{"formula": "bixbyite In2O3", "sg": "Ia-3", "case": "Ti on In's site, in its lowest form at each charge", "xc": "DFT-HSE06", "remark": "not checked against measurements", "formation energy relative to the unstrained crystal at -1.5% hydrostatic volume strain, charge +1, Fermi energy at the valence band edge [meV]": -126, "formation energy relative to the unstrained crystal at +1.5% hydrostatic volume strain, charge +1, Fermi energy at the valence band edge [meV]": 121, "E_f(ε) − E_f(0) for charge state q = +1 with EF at the VBM, biaxial strain ε = -2% in the (001) plane, most favorable orientation [meV]": -147, "E_f(ε) − E_f(0) for charge state q = +1 with EF at the VBM, biaxial strain ε = +2% in the (001) plane, most favorable orientation [meV]": 178, "formation enthalpy change of the defect in charge state +1 with uniaxial loading along [110] to -1% strain, preferred orientation, Fermi energy at the valence-band edge [meV]": -26, "formation enthalpy change of the defect in charge state +1 with uniaxial loading along [110] to +1% strain, preferred orientation, Fermi energy at the valence-band edge [meV]": 24}
{"formula": "N on O's site in amorphous In-Ga oxide (In:Ga = 1:2)", "case": "at an O site originally bonded to Ga at 1.87 Å, Ga at 1.88 Å, Ga at 2.04 Å, Fermi level at the conduction band minimum, against ½N2 and ½O2", "xc": "HISS", "remark": "a learned potential made the glass; not checked against measurements, and a related check on crystals missed; one site in one model", "formation energy of the defect in the +1 charge state [eV]": 5.66, "formation energy of the defect in the -1 charge state [eV]": 3.27}
{"formula": "CCCHCO adsorbed on the Co (0001) facet", "xc": "rev-vdW-DF2", "net charge of the adsorbed species by Bader analysis [e]": -1.34, "adsorption-induced work function change at a coverage of one adsorbate per 0.85 nm² [eV]": -0.08, "largest harmonic frequency of the adsorbed species [1/cm]": 3035}
{"formula": "Rh", "sg": "Fm-3m, no. 225", "case": "isotropic in-plane tensile strain, (111) orientation, out-of-plane lattice spacing optimized", "xc": "DFT-r2SCAN", "remark": "run without spin, though a magnetic state lies lower at the highest stress", "strain along the plane normal under 0.8% biaxial strain [%]": -0.4, "strain along the plane normal under 2% biaxial strain [%]": -1.1, "strain along the plane normal under 4% biaxial strain [%]": -2.1, "strain along the plane normal under 6% biaxial strain [%]": -3.1, "strain along the plane normal under 8% biaxial strain [%]": -4.2}
{"formula": "a free-standing (-111) film of 6 cation layers cut from monoclinic (P21/c) ZrO2", "case": "bare, doped with 1 Sr for Zr and 1 O vacancy per 44 Å² cell, dopants in the outermost cation layer", "xc": "one-shot HSE06 on r²SCAN+rVV10 orbitals and geometries", "remark": "the same calculation in r2SCAN+rVV10 missed its lab check", "segregation energy from the film's middle (negative if favorable) [eV per Sr]": -2.390}
{"formula": "intermediate in the gas-phase exchange of ligands between InCl₃ and BH₃ to give InHCl₂ and BH₂Cl", "case": "singlet, with both the reactant and the product bonds", "xc": "PBE0-D3(BJ)//ωB97X-D3(BJ)", "remark": "not checked against measurements", "enthalpy minus the summed enthalpies of the isolated reactants, all at 298 K [kJ mol⁻¹]": -78.4}
{"formula": "non-crystalline Si₃N₄ with 4.3 surface NH₂ and 4.3 surface NH per square nanometer", "case": "full inhibitor layer of octylphosphonic acid (bound by OctPO3H2 + NH2* → PC8H18O3* + NH3), 1.16 nm² supercell, coverage of 4.3 molecules/nm²", "xc": "r²SCAN+rVV10", "remark": "one patch of a glass that a learned potential made; some protons have moved; the slab has a lower form", "mean oxygen-silicon bond length to the surface [Å]": 1.64, "Bader charge of the largest adsorbed moiety of a molecule, averaged over the molecules [e]": -1.02, "supercell dipole moment change from the uninhibited surface, positive when the positive end points to the vacuum [e Å]": -0.98}
{"formula": "surface reaction BH(ads) → B(ads) + H(ads) on Ni(111)", "xc": "optB88-vdW//rev-vdW-DF2", "remark": "not checked against measurements", "reaction energy for separately adsorbed reactants and products [eV]": 0.42}
{"formula": "amorphous In-Zn oxide (In:Zn = 1:3)", "case": "In atom (bonded to 6 O at 2.12 to 2.30 Å) (the lower in coupling of 2 such), defect-free, quenched sample 3", "xc": "DFT-r2SCAN", "remark": "such values missed their lab check, which had only other elements; a learned potential made the glass", "quadrupole coupling constant C_Q of ¹¹⁵In [MHz]": -73, "quadrupolar asymmetry parameter ηQ": 0.34}
{"formula": "rutile TiO₂", "case": "Ti-site Fe (Fe_Ti), charge -2, spin 2, about D2h symmetry", "xc": "DD-PBE0 on HSE06 geometries", "N↑ − N↓ summed over all Fe atoms [electrons]": 3.66, "N↑ − N↓ summed over all O atoms [electrons]": 0.26, "N↑ − N↓ summed over all Ti atoms [electrons]": 0.08}
{"formula": "LuNiGa", "sg": "Pnma, no. 62", "case": "structure optimized with r2SCAN, axes chosen so that c > a > b", "xc": "DFT-r2SCAN", "average Fermi velocity [×10⁵ m/s]": 4.36}
{"formula": "Ru(0001) with one hcp-bound O atom per four top-layer Ru atoms (2×2 periodicity)", "case": "C atom (bonded to 3 H and C; one of 3 alike) of intact adsorbed NEt3, areal coverage of 0.99 per square nanometer", "xc": "PBEsol ΔSCF on r²SCAN+rVV10 geometries", "remark": "not checked against measurements; the hole is probably overscreened in this small cell", "core-level C 1s binding-energy shift (relative to C bonded to 3 H and C in gaseous NEt3, after adding the adsorbate-free surface's work function) [eV]": -0.13}
{"formula": "the gas-phase dissociative electron attachment e⁻ + SiOCl → SiO + Cl⁻", "xc": "ωB97M-V//ωB97X-D3(BJ)", "remark": "not checked against measurements", "thermodynamic energy threshold E_thr at 0 K [eV]": -1.82}
{"formula": "amorphous InGaZnO4 of low density (4.75 g/cm³)", "case": "O atom (bonded to 1 In, 1 Ga and 1 Zn at 1.87 to 2.07 Å), defect-free, quenched sample 2", "xc": "LAK on r²SCAN geometries", "remark": "such values missed their lab check; a learned potential made the glass", "C_Q(¹⁷O) [MHz]": 5.06}
{"formula": "gas-phase reaction SiH2(NH3) → SiH2 + NH3", "xc": "ωB97M(2)//PBE0-D3(BJ)", "remark": "not checked against measurements", "bond dissociation enthalpy at 298 K [kJ mol⁻¹]": 109.9}
{"formula": "ZrPdGe", "sg": "Pnma, no. 62", "case": "structure optimized with r2SCAN, axes chosen so that c > a > b", "xc": "LAK", "remark": "its Fermi surface is small, so slight doping could change this greatly", "average Fermi velocity [×10⁵ m/s]": 3.35}
{"formula": "amorphous InGaZnO_x (In/Ga/Zn molar ratio 1/3/2)", "case": "Ga atom (neighbours O at 1.83, 1.88, 1.95 and 2.07 Å; nearest metal Ga at 2.99 Å; 1.67 Å from the defect) at an O vacancy (charge +1; the missing O was bonded to 3 Ga; nearest metals Ga at 1.7 Å, Ga at 1.7 Å, Zn at 3.1 Å, Ga at 3.3 Å and Zn at 3.3 Å)", "xc": "DFT-r2SCAN", "remark": "a learned potential made the glass; this form is never the stable one in HSE06", "atomic s spin population ρs in the PAW sphere [electrons]": 0.015, "p-orbital spin population in the atom's PAW sphere [electrons]": 0.027, "atomic d spin population ρd within the PAW radius [electrons]": 0.013}
{"formula": "amorphous InGaZnO_x (In/Ga/Zn molar ratio 1/4/1)", "case": "Ga atom (neighbours O at 1.84, 1.85, 1.98 and 2.28 Å; H at 1.60 Å; nearest metal Ga at 3.03 Å; 1.6 Å from the defect) at an O vacancy holding one H (charge +1; as H on metal; the missing O was bonded to 3 Ga; nearest metals Ga at 1.8 Å, Ga at 2.0 Å, Ga at 2.2 Å, Ga at 3.1 Å and Zn at 3.1 Å)", "xc": "DFT-r2SCAN", "remark": "such values missed their lab check; a learned potential made the glass", "quadrupole interaction constant C_Q of the ⁷¹Ga nucleus [MHz]": -21.8, "quadrupolar asymmetry parameter ηQ": 0.81}
{"formula": "gaseous BH2(CO)⁻", "case": "singlet, anion of: carbonyldihydridoboron", "xc": "ωB97X-D3(BJ)", "Hirshfeld atomic charge of B [e]": -0.32, "Hirshfeld net atomic charge on each hydrogen [e]": -0.12, "CO ligand charge (Hirshfeld) [e]": -0.44}
{"formula": "Zn at the Σ5 (001) twist grain boundary in fcc Cu", "case": "1.56 solute atoms per nm²", "xc": "RPBE", "remark": "the same calculation in r2SCAN missed its lab check", "impurity segregation energy at its preferred segregation site, relative to its preferred site in bulk copper (negative if bound) [eV]": -0.11}
{"formula": "F on O's site in amorphous In-Ga oxide (In:Ga = 3:1)", "case": "at an O site originally bonded to Ga at 1.93 Å, Ga at 1.93 Å, In at 2.13 Å, Fermi level at the conduction band minimum, against ½F2 and ½O2", "xc": "DFT-HSE06", "remark": "a learned potential made the glass; not checked against measurements; one site in one model; in a larger cell the conduction band may take its electrons", "formation energy of the defect in the -1 charge state [eV]": 2.45}
{"formula": "gas-phase dissociative ionization e⁻ + WO2(OMe)2 → WO(OMe)2 + O⁺ + 2 e⁻", "xc": "PBE0-D3(BJ)//ωB97X-D3(BJ)", "remark": "not checked against measurements", "thermodynamic energy threshold E_thr at 0 K [eV]": 20.75}
{"formula": "AlMe2(OiPr) adsorbed on fluorinated β-Ga2O3(010), with 2.9 terminal F and 8.7 bridging F per nm²", "case": "coverage 0.73 per nm², reacted: split into AlC4H10O (on F and Ga) and CH3 (on Ga), 1 Al-C bond opened", "xc": "RPBE-D3//r²SCAN+rVV10", "remark": "not checked against measurements; counts from the monomer, though the vapour can be largely dimers; the surface is metastable, as it has a lower form; other products may be lower", "ΔE_ads, reactive, from the gas phase (exothermic < 0) [eV]": -3.39}
{"formula": "wurtzite Al0.75Sc0.25N with Mg on 18.8% of the cation sites and compensating vacancies on 6.25% of the N sites", "case": "stress-free, one quasi-random Al27Sc12Mg9N45 cell", "xc": "DFT-r2SCAN", "longitudinal sound velocity v33^D [km s⁻¹]": 7.43}
{"formula": "gaseous Rh(PF3)⁺", "case": "triplet, cation of: (trifluorophosphine)rhodium", "xc": "r²SCAN-D4//ωB97X-D3(BJ)", "remark": "the singlet is spin-contaminated, so the true gap is probably about twice this", "E(singlet) − E(triplet) [eV]": 0.29}
{"formula": "CH₃CN* → CH₂CN* + H* on Ni/Si-terminated NiSi(111)", "xc": "rev-vdW-DF2", "remark": "this method missed its lab check", "activation barrier relative to the adsorbed reactant [eV]": 1.08, "transition-state energy referenced to the vapour-phase reactant [eV]": -0.81}
{"formula": "Si(NH₂)₂F-NHSiH₃ + H2O reaction in aqueous solution (Si–N cleavage, silicon nitride cluster model)", "case": "associative pathway in pure water, 3 extra explicit H2O", "xc": "PBE0-D3(BJ)/SMD//B3LYP-D4", "remark": "this method missed its lab check; in ωB97M-V/SMD it lies below a neighboring minimum, so is no barrier from that side", "G(TS4) − G(separated reactants) for H transfer at 25 °C [kJ mol⁻¹]": 16.3}
{"formula": "V_Si near the interface of SiO₂ on the polar faces of 4H-SiC", "case": "site bound to 4 C in 4H-SiC, 1.3 Å from interface 2, where its (000-1) carbon face meets SiO₂", "xc": "DFT-r2SCAN", "remark": "one site in one model; shallow levels aren't counted; the defect moves or rebonds away from this site", "q(EF = E_VBM), 4H-SiC [e]": 2, "q at EF = E_CBM (4H-SiC) [e]": -1}
{"formula": "Ta₂N", "sg": "P-31m, no. 162", "case": "Sn diffusion via vacancies, Ta-substitutional, in a pair with V_Ta, rich limits at Δμi = 0 or zero vacancy formation energy, whichever is reached first, without other compounds", "xc": "DFT-r2SCAN", "remark": "this method missed its lab check; diffusion in real samples may be far faster", "diffusion activation energy at the equilibrium vacancy concentration under Ta-rich conditions [eV]": 5.92, "diffusion activation energy at the equilibrium vacancy concentration under N-rich conditions [eV]": 4.38}
{"formula": "gas-phase dissociation MoCl(OEt) → Mo(OEt) + Cl", "xc": "r²SCAN-D4//ωB97X-D3(BJ)", "remark": "not checked against measurements", "bond cleavage energy at 0 K [eV]": 4.32}
{"formula": "gaseous ScCl2Br", "case": "name: bromodichloroscandium", "xc": "ωB97M-V//ωB97X-D3(BJ)", "remark": "not checked against measurements", "IE_v [eV]": 11.02, "AIE [eV]": 10.45, "vertical EA [eV]": 1.70, "adiabatic electron affinity [eV]": 2.00, "anion VDE [eV]": 2.26}
{"formula": "wurtzite BeO", "sg": "P6₃mc, no. 186", "case": "Be-site In (In_Be), charge state -1, free-carrier scattering neglected, defect concentration 1 × 10²⁰ cm⁻³, directionally averaged", "xc": "r²SCAN + T-matrix and Boltzmann transport", "remark": "this method missed its lab check on dopants that give free carriers", "κ_lat at 300 K with the defects modeled as pure mass disorder [W/mK]": 184}